Relaxed structures from a DFT study of the aqueous cleavage of the Si-N bond of Si(CH3)3-NHSiH3 (a cluster model of SiCN) by OH⁻ with N(CH3)4⁺; 3 further explicit waters, its parts already together

They can include metastable forms and fragments. Learned potentials proposed many of the starting structures.

The reactants' complex (7 C, 32 H, 2 N, 4 O and 2 Si atoms, singlet), relaxed in B3LYP-D4 in a continuum of water:
47
pbc="F F F"
C 1.427 2.586 0.202
Si -0.429 2.491 0.017
C -1.12 4.023 -0.796
C -1.207 2.251 1.703
N -0.794 1.129 -1.037
Si -2.3 0.775 -1.813
O 2.208 -1.018 -2.867
C 0.968 -1.394 1.249
N -0.183 -2.17 1.818
C -0.285 -1.9 3.29
C -1.457 -1.752 1.148
C 0.043 -3.634 1.59
O 3.654 -0.275 -0.832
O 0.181 -2.563 -2.35
O 1.029 1.296 -3.373
H 1.927 2.705 -0.772
H 1.812 1.668 0.678
H 1.709 3.438 0.842
H -0.697 4.167 -1.804
H -0.875 4.912 -0.192
H -2.218 3.976 -0.889
H -0.799 1.355 2.198
H -1.011 3.119 2.355
H -2.3 2.125 1.622
H -0.285 0.281 -0.774
H -2.687 1.907 -2.69
H -3.428 0.537 -0.869
H -2.135 -0.452 -2.634
H 2.742 -1.339 -3.608
H 1.007 -1.571 0.168
H 1.891 -1.739 1.728
H 0.806 -0.331 1.456
H 0.656 -2.201 3.765
H -0.46 -0.827 3.433
H -1.122 -2.482 3.693
H -1.369 -1.964 0.076
H -1.604 -0.68 1.316
H -2.283 -2.327 1.584
H 0.972 -3.926 2.095
H 0.123 -3.809 0.511
H -0.808 -4.187 2.006
H 3.314 0.604 -0.608
H 3.104 -0.566 -1.639
H 0.973 -1.962 -2.575
H -0.602 -2.044 -2.583
H 1.5 0.416 -3.224
H 0.411 1.353 -2.615

The products' complex (7 C, 32 H, 2 N, 4 O and 2 Si atoms, singlet), relaxed in B3LYP-D4 in a continuum of water:
47
pbc="F F F"
C 2.786 -0.956 -0.767
Si 1.33 -0.621 -1.914
C 1.311 1.214 -2.343
C 1.626 -1.572 -3.515
N -2.197 0.773 -0.755
Si -3.034 1.368 -2.143
O -0.074 -1.067 -1.229
C 0.707 2.134 3.733
N 0.425 1.018 2.774
C -0.999 0.572 2.926
C 0.649 1.493 1.371
C 1.342 -0.133 3.06
O -3.18 -1.487 0.696
O -1.719 -2.523 -2.65
O -0.557 -2.545 0.81
H 2.848 -2.028 -0.515
H 2.692 -0.395 0.178
H 3.741 -0.666 -1.238
H 1.178 1.841 -1.447
H 0.482 1.441 -3.035
H 2.251 1.521 -2.833
H 1.666 -2.659 -3.33
H 0.816 -1.386 -4.241
H 2.577 -1.275 -3.99
H -1.974 1.463 -0.037
H -2.247 2.288 -3.016
H -4.239 2.111 -1.694
H -3.445 0.213 -2.979
H -1.357 0.186 -0.94
H 0.538 1.769 4.753
H 1.75 2.446 3.606
H 0.029 2.965 3.507
H -1.147 0.227 3.956
H -1.187 -0.241 2.218
H -1.654 1.424 2.709
H -0.027 2.333 1.174
H 0.436 0.666 0.687
H 1.694 1.809 1.272
H 1.166 -0.47 4.089
H 2.376 0.209 2.94
H 1.121 -0.938 2.35
H -2.311 -1.937 0.792
H -2.953 -0.668 0.189
H -1.37 -2.534 -3.553
H -1.067 -1.949 -2.13
H -0.299 -1.975 -0.002
H -0.501 -3.461 0.503

An intermediate (7 C, 32 H, 2 N, 4 O and 2 Si atoms, singlet), relaxed in B3LYP-D4 in a continuum of water:
47
pbc="F F F"
C -0.573 -0.381 2.607
Si 1.043 0.345 1.936
C 1.28 0.669 0.081
C 2.262 1.039 3.218
N 1.909 -1.368 1.786
Si 3.432 -1.628 1.032
O 0.201 -3.051 0.416
C -1.592 0.884 -2.778
N -1.932 -0.571 -2.649
C -0.73 -1.398 -2.996
C -2.35 -0.864 -1.239
C -3.056 -0.906 -3.582
O 1.789 4.046 1.104
O -2.069 2.424 0.577
O 0.146 2.175 1.962
H -0.441 -1.38 3.05
H -1.3 -0.479 1.783
H -1.032 0.276 3.363
H 0.662 1.487 -0.31
H 1.061 -0.238 -0.502
H 2.335 0.932 -0.119
H 1.771 1.701 3.949
H 2.79 0.245 3.771
H 3.03 1.645 2.705
H 1.892 -1.829 2.7
H 4.06 -2.881 1.542
H 3.292 -1.772 -0.443
H 4.435 -0.538 1.235
H 0.813 -2.412 0.902
H -0.776 1.114 -2.086
H -1.286 1.077 -3.813
H -2.483 1.471 -2.526
H -0.996 -2.457 -2.896
H 0.079 -1.141 -2.304
H -0.438 -1.172 -4.029
H -1.521 -0.611 -0.568
H -3.23 -0.254 -1.004
H -2.591 -1.93 -1.161
H -3.291 -1.972 -3.476
H -2.734 -0.686 -4.607
H -3.925 -0.294 -3.314
H -1.217 2.302 1.107
H 2.678 3.683 1.225
H -2.372 1.525 0.389
H -0.11 -2.552 -0.352
H 1.171 3.32 1.44
H -0.085 2.409 2.872
